When a neutral Nb-on-Mg antisite in MgNb2S4 (space group Pnnm) (28-atom cell) is calculated with DFT-r2SCAN, the mean outward NN displacement Δr around the defect is -0.024 Å and the largest atomic shift in the host crystal is 0.051 Å.

We ran DFT-r2SCAN on neutral antisite Sn on the Ge sublattice (site 1 of 2) in Y8Ge5Sn (space group I-4, no. 82) (28-atom supercell) and found that its mean outward NN displacement Δr around the defect is 0.061 Å and its largest atomic shift in the host crystal is 0.098 Å.

We ran DFT-r2SCAN on a neutral Ga-on-Pt antisite in PtNi2Ga (space group I-4m2) (32-atom cell) and found that its mean outward NN displacement Δr around the defect is -0.043 Å and its largest atomic shift in the host crystal is 0.180 Å.

We ran DFT-r2SCAN on neutral antisite Sr on the In sublattice (14-fold site) in SrIn5 (space group P6/mmm, no. 191) (36-atom supercell) and found that its mean outward NN displacement Δr around the defect is 0.051 Å and its largest atomic shift in the host crystal is 0.120 Å.

We ran DFT-r2SCAN on a neutral vacancy on the La sublattice (site 1 of 2) in NaLa2TaO6 (space group R3, no. 146) (30-atom supercell) (remark: doubtful: the cell, or its vacuum, may be too small for this result) and found that its mean outward NN displacement Δr around the defect is 0.222 Å and its largest atomic shift in the host crystal is 0.399 Å.

When a neutral Ga-on-Ni antisite in VNiGa (space group P63/mmc) (36-atom cell) is calculated with DFT-r2SCAN, the mean outward NN displacement Δr around the defect is 0.049 Å and the largest atomic shift in the host crystal is 0.133 Å.

When neutral antisite La on the Na sublattice (site 1 of 2) in KNa2LaCl6 (space group R3, no. 146) (30-atom supercell) is calculated with DFT-r2SCAN, the mean outward NN displacement Δr around the defect is 0.068 Å and the largest atomic shift in the host crystal is 0.418 Å.

When a neutral vacancy on the Zn sublattice in Zn6InGa8 (space group R-3, no. 148) (30-atom supercell) is calculated with DFT-PBEsol, the mean outward NN displacement Δr around the defect is -0.103 Å and the largest atomic shift in the host crystal is 0.316 Å.

When a neutral Pt-on-Cu antisite in Pt4Cu3 (space group R3) (28-atom cell) is calculated with DFT-r2SCAN, the mean outward NN displacement Δr around the defect is 0.028 Å and the largest atomic shift in the host crystal is 0.059 Å.

When a neutral S vacancy (6-fold site) in Na2NbVS4 (space group P-6m2) (32-atom cell) is calculated with DFT-r2SCAN, the mean outward NN displacement Δr around the defect is -0.033 Å and the largest atomic shift in the host crystal is 0.035 Å.

When a neutral vacancy on the Pb sublattice (site 3 of 6) in Pb6SnSSe6 (space group Cm, no. 8) (42-atom supercell) is calculated with DFT-r2SCAN, the mean outward NN displacement Δr around the defect is 0.075 Å and the largest atomic shift in the host crystal is 0.156 Å.

We ran DFT-r2SCAN on a neutral vacancy on the Zn sublattice (site 2 of 2) in Ag12Zn3Ga (space group P4/mmm, no. 123) (32-atom supercell) and found that its mean outward NN displacement Δr around the defect is -0.019 Å and its largest atomic shift in the host crystal is 0.076 Å.

We ran DFT-r2SCAN on a neutral vacancy on the Ru sublattice (11-fold site) in YRu6P4 (space group P-6m2, no. 187) (33-atom supercell) and found that its mean outward NN displacement Δr around the defect is -0.046 Å and its largest atomic shift in the host crystal is 0.166 Å.

When a neutral vacancy on the Nb sublattice (site 4 of 5) in TaNb14Mo (space group P4/mmm, no. 123) (32-atom supercell) is calculated with DFT-r2SCAN, the mean outward NN displacement Δr around the defect is -0.136 Å and the largest atomic shift in the host crystal is 0.136 Å.

When a neutral vacancy on the Cu sublattice in Zr4PtCu (space group P4/mmm, no. 123) (24-atom supercell) is calculated with DFT-r2SCAN, the mean outward NN displacement Δr around the defect is -0.047 Å and the largest atomic shift in the host crystal is 0.047 Å.

We ran DFT-HSE06 on a neutral N vacancy (site 2 of 8) in Sc3InAl4N8 (space group Pm) (48-atom cell) and found that its mean outward NN displacement Δr around the defect is -0.017 Å and its largest atomic shift in the host crystal is 0.081 Å.

When a neutral Si-on-Ge antisite (site 5 of 11) in Sn2Ge11Si3 (space group Pm) (32-atom cell) is calculated with DFT-r2SCAN, the mean outward NN displacement Δr around the defect is -0.035 Å and the largest atomic shift in the host crystal is 0.043 Å.

We ran DFT-r2SCAN on a neutral vacancy on the Ba sublattice in Ba2Ag6As5 (space group I4/mmm, no. 139) (26-atom supercell) and found that its mean outward NN displacement Δr around the defect is -0.108 Å and its largest atomic shift in the host crystal is 0.301 Å.

When a neutral Co vacancy (site 1 of 2) in NbW2MoCo8 (space group P-4m2) (24-atom cell) is calculated with DFT-r2SCAN, the mean outward NN displacement Δr around the defect is -0.111 Å and the largest atomic shift in the host crystal is 0.171 Å.

When a neutral Pd vacancy (next to 4 Nb and 8 Pd) in NbPd6Zn (space group P4/mmm) (32-atom cell) is calculated with DFT-r2SCAN, the mean outward NN displacement Δr around the defect is -0.057 Å and the largest atomic shift in the host crystal is 0.075 Å.

We ran DFT-r2SCAN on a neutral Mn vacancy (site 1 of 4) in Ti3Mn8Al (space group P3m1) (36-atom cell) (remark: doubtful) and found that its mean outward NN displacement Δr around the defect is -0.110 Å and its largest atomic shift in the host crystal is 0.116 Å.

When a neutral vacancy on the C sublattice (next to 3 Hf and 3 V) in Hf5VC2N4 (space group P3m1, no. 156) (48-atom supercell) is calculated with DFT-r2SCAN (remark: doubtful), the mean outward NN displacement Δr around the defect is 0.115 Å and the largest atomic shift in the host crystal is 0.186 Å.

We ran DFT-r2SCAN on neutral antisite Sn on the Pb sublattice in PbSnTe2 (space group R3m, no. 160) (28-atom supercell) and found that its mean outward NN displacement Δr around the defect is -0.008 Å and its largest atomic shift in the host crystal is 0.037 Å.

We ran rVV10 on a neutral Se-on-Pt antisite (site 2 of 3) in VPt3Se8 (space group P2/m) (24-atom cell) and found that its mean outward NN displacement Δr around the defect is 0.142 Å and its largest atomic shift in the host crystal is 0.199 Å.